1. PdSr2 (Pnma, no. 62): r²SCAN+SOC D(E) averaged from about 0.4 eV below to about 0.4 eV above EF 0.526 states/eV per atom
2. PbSe2 (Pa-3), (110) surface, 10.1 Å film: DFT-HSE06 ionization energy 4.69 eV
3. NbOCl2Br (C2), Te substituting for Br, 1 in 6: HSE06+D3(BJ) calculated widest gap in the density of states around EF 1.186 eV, calculated occupied-unoccupied gap 1.186 eV, total spin moment ms of the cell 1 μ_B, maximum site-projected spin moment 0.562 μ_B
4. FeMnTa2 (110) surface (P4/mmm, no. 123), 4.3 Å film: PBEsol+SOC magnetic moment 0.26 Bohr magnetons per atom
5. GaAgSc (10-10) surface (P-62m, no. 189), 12.8 Å film: DFT-r2SCAN (remark: doubtful) D(E) averaged from about 0.2 eV below to about 0.2 eV above EF 0.567 states/eV per atom
6. InMn4Zr (F-43m, no. 216): DFT-PBEsol D(E) averaged from about 0.4 eV below to about 0.4 eV above EF 1.269 states/eV per atom, near-EF spin polarization 28.19 %, maximum site-projected spin moment 0.583 μ_B
7. LiCrSe2 (R-3m), (11-20) surface, 14.6 Å film: DFT-HSE06 magnetic moment 0.75 Bohr magnetons per atom
8. Pd4Pt4Fe (110) surface (I4/mmm, no. 139), 5.8 Å film: DFT-PBEsol magnetic moment 0.54 Bohr magnetons per atom
9. Rb2KVOF5 (I4mm), Na substituting for Rb, 1 in 6: DD-RSH-CAM (remark: doubtful) calculated widest gap in the density of states around EF 9.026 eV
10. V3Ti5C4 (Cm, no. 8), neutral missing C atom (site 3 of 4), 36-atom cell: HSE12s D(E) averaged from about 0.4 eV below to about 0.4 eV above EF 0.521 states/eV per atom
11. Rh5Sr2Ge4 (Fmmm, no. 69), Ge-site Sb, 1 in 12: r²SCAN+SOC D(E) averaged from about 0.4 eV below to about 0.4 eV above EF 0.362 states/eV per atom
12. Mg3Se2Te (010) surface (Cc, no. 9), 13.0 Å film: DFT-PBEsol E_vac − E_CBM 3.64 eV
13. In4ZnCa, slab cut parallel to the (110) plane, about 13 Å thick (on the ordered crystal's own axes), with Mg for the outermost Ca: DFT-PBEsol work function φ 4.05 eV
14. La2PdO2 (I4/mmm), (101) surface, 11.3 Å film: mBEEF E_vac − E_CBM 2.04 eV
15. K2RbCsOI2 (I4mm, no. 107), neutral interstitial O, 35-atom cell, from the pure elements: WC (remark: doubtful: it includes the strain energy of another functional's geometry) formation energy E_f -1.00 eV
16. IrCaO4 (P21/c, no. 14): DFT-PBEsol atomic volume 11.6 Å^3/atom
17. In3Pt2Y2 (C2/m, no. 12), neutral missing Y atom, 28-atom cell, from the pure elements: DFT-r2SCAN formation energy E_f 3.11 eV
18. InMnV6 (Pm-3, no. 200): vdW-DF-cx D(E) averaged from about 0.4 eV below to about 0.4 eV above EF 1.013 states/eV per atom
19. ordered ScGa0.5Al0.5O3 (R-3, no. 148): DFT-PBEsol low-frequency dielectric constant 16.1
20. Cu2BeGeS4 (C2, no. 5): DFT-r2SCAN atomic volume 17.1 Å^3/atom
21. Al2Pt5Ni (I4/mmm, no. 139): DFT-r2SCAN atomic volume 14.2 Å^3/atom
22. corundum-type In2S3, In-site As, 1 in 12: PET-OMat-S (machine-learned potential) substitution energy E_sub 1.48 eV
23. TlLi2 (Cmcm, no. 63), Tl-site Pb, 1 in 12: r²SCAN+rVV10 substitution energy E_sub -0.38 eV
24. CoK2F2Br2 (C2/m, no. 12): PBEsol+DMFT highest long-lived on-site d-electron moment in the paramagnetic (PM) phase 2.940 μ_B, maximum short-time (τ = 0) d-shell moment 2.955 μ_B